We ran r²SCAN + spin-orbit coupling on conduction-band electrons in tetragonal TaP (#109) (remark: The undoped crystal's own electrons and holes change the coefficient by 10 μV/K or more up to 10²⁰ per cm³ at 300 K, up to 10²⁰ at 600 K and up to 10²¹ at 900 K, and the second set's often at heavier doping and lower temperature too. Those values hang on the overlap, and on giving electrons and holes the same relaxation time. r2SCAN can close a real gap. HSE06 gives these bands no gap) and found that its Seebeck coefficient at 900 K (doping 1e+18 per cm³) is -22 μV/K, its Seebeck coefficient at 900 K (doping 1e+19 per cm³) is -25 μV/K, its Seebeck coefficient at 900 K (doping 1e+20 per cm³) is -47 μV/K and its Seebeck coefficient at 900 K (doping 1e+21 per cm³) is -111 μV/K. When holes in the valence band of zavaritskite (BiOF) is calculated with HSE06 + spin-orbit coupling, the Seebeck coefficient at 900 K (doping 1e+18 per cm³) is 818 μV/K, the Seebeck coefficient at 900 K (doping 1e+19 per cm³) is 620 μV/K, the Seebeck coefficient at 900 K (doping 1e+20 per cm³) is 422 μV/K and the Seebeck coefficient at 900 K (doping 1e+21 per cm³) is 228 μV/K. We ran HSE06 + spin-orbit coupling on conduction-band electrons in low quartz (SiO2) and found that its Seebeck coefficient at 900 K (doping 1e+18 per cm³) is -546 μV/K, its Seebeck coefficient at 900 K (doping 1e+19 per cm³) is -349 μV/K and its Seebeck coefficient at 900 K (doping 1e+20 per cm³) is -165 μV/K. When conduction-band electrons in orthorhombic Ca3CrN4 (#62) is calculated with HSE06 + spin-orbit coupling, the Seebeck coefficient at 900 K (doping 1e+18 per cm³) is -714 μV/K, the Seebeck coefficient at 900 K (doping 1e+19 per cm³) is -516 μV/K, the Seebeck coefficient at 900 K (doping 1e+20 per cm³) is -320 μV/K and the Seebeck coefficient at 900 K (doping 1e+21 per cm³) is -139 μV/K.